First-principles data

HISS gives a single F-for-O substitution in an amorphous oxide with cation composition In:Ga:Zn = 2:1:2 (at an O site with original bond lengths of 1.78 and 1.91 Å (Ga–O) and 2.15 Å (In–O)) (remark: a learned potential made the glass; not checked against measurements; one site in one model) a Fermi level, counted upwards from the conduction band minimum, at which the ion takes two electrons and parts into a neutral O vacancy and a distant ion (charge +1) of 0.43 eV.

RPBE//rev-vdW-DF2 predicts that the C(CH₂CH₂)CHCHCHCH ring adsorbed on Ir(100) (remark: the same calculation in rev-vdW-DF2 missed its lab check) has a ΔE_form (ref. CH₄(g) and H₂(g)) of 6.81 eV.

RPBE//r2SCAN+rVV10 predicts that the etch step CHF3(g) → CHF2 (on 1 Ni) + F (on 3 Ni) (CHF3 breaking its C-F bond) on bare Ni(111) (0.83 nm² cell) (remark: not checked against measurements) has an adsorption energy of the unreacted molecule (negative = exothermic) of 0.23 eV and a reaction energy ΔEr from the isolated reactants to the product of 0.75 eV.

LAK with a full core hole on r2SCAN geometries gives an O atom (neighbours Ga at 1.84 Å (which has 4 O), Ga at 1.86 Å (4 O), Zn at 2.02 Å (4 O)) in gallium zinc oxide (amorphous, 1 Ga per 1 Zn) (quenched structure 2, no defects, broadening of 1 eV, energy axis shifted so the ZnO peak matches experiment) (remark: such values missed their lab check; a learned potential made the glass) a leading-edge position of the O K-edge XAS at σ_abs = 0.25 Mb of 532.65 eV, a centroid energy of the O K-edge absorption spectrum between 528 and 548 eV of 538.48 eV, an O K-edge XANES peak energy (peak 1 of 3) of 534.9 eV, an energy of the 2nd of 3 maxima in the oxygen K-edge X-ray absorption spectrum of 536.6 eV and a hν at O K-edge XAS peak 3 of 3 of 546.0 eV.

rev-vdW-DF2 gives the band of the O-H stretch of OH bonded to Hf and Mo (one mode per cell) at the reacting site after the step O-MoF5* + H2O → O-MoF4(OH)* + HF (earlier: MoF6 binds at O-H and loses F as HF) on hydroxylated (-111) surface of monoclinic HfO₂ with 2.3 terminal OH/nm² and 2.3 bridging OH/nm² (lateral cell size 1.3 nm²) (remark: such values missed their lab check in r2SCAN+rVV10; other bonds also changed, which the equation doesn't show; the product may have lower forms) a harmonic frequency ω of 3634 1/cm.

HSE predicts that Nb_Ca in fluorite CaF₂ (atoms exchanged with reservoirs of the pure elements) (remark: a hybrid suits this metal reservoir poorly; not checked against measurements) has an energy of formation for net charge -1 with the electron chemical potential at the VBM of 15.82 eV.

r2SCAN+rVV10 gives the reaction Ge-O + HBr → Ge-Br + H-O of one molecule with one Ge-O bond in a-GeO₂ (single typical site, bond length 1.75 Å, target Ge coordination: 4 O, leaving O coordination: 2 Ge, bond angle at O: 135°, molecule alongside but not yet reacted) (remark: a learned potential made the glass) a Ge–O distance for the scissile bond (attacked to departing atom) of 1.75 Å, a distance between the attacked Ge and the Br of the molecule of 4.58 Å, a distance between the Br of the molecule and the transferred H of 1.43 Å and a distance between the leaving-group oxygen and the transferring hydrogen of 5.02 Å.

PBEsol on rescaled r2SCAN geometries predicts that a free-standing 1.05 nm diameter [110] nanowire of HfN [Fm-3m] (24 atoms per repeat, as Hf12N12) (remark: another spin state competes) has a N(EF) of 0.186 states/(eV atom).

LAK on r2SCAN geometries gives an O atom (bonded to 4 In at 2.07 to 2.47 Å) in amorphous In-Ga-Zn oxide (In:Ga:Zn = 5:1:3) (defect-free, quenched sample 6) (remark: such values missed their lab check; a learned potential made the glass) a nuclear quadrupole coupling constant C_Q of ¹⁷O of -3.29 MHz.

RPBE//rev-vdW-DF2 gives the reaction Zr(CH3)(Cp)* → Zr(Cp)* + CH3* on Al-terminated D023-ZrAl3(110) an activation barrier relative to the adsorbed reactant of 0.38 eV.

HSE06 on r2SCAN+rVV10 geometries predicts that monolayer TiOBr₂ (NbOI₂ type) (fixed-lattice homogeneous switching) (remark: not checked against measurements; not at this method's own saddle) has an Eb for polarization reversal of 151.19 meV per 8-atom cell.

r2SCAN molecular dynamics gives the recoil ejection of TiH from the surface of initially bare TiN(100), then modified (added H: 11.2 per nm²) (kick along the outward normal to the group TiH as a whole, which has 4 Ti-N and 1 Ti-H bonds to the surface and whose Ti lies 2.67 Å below the highest atom, 0.71 nm² cell at 0 K, one trajectory after a recoil of 8.857 eV) an upward displacement of the TiH after 107.63 fs of 3.52 Å, an upward displacement of the TiH after 139.13 fs of 4.01 Å, an upward displacement of the TiH after 176.63 fs of 4.52 Å and an upward displacement of the TiH after 218.63 fs of 5.02 Å.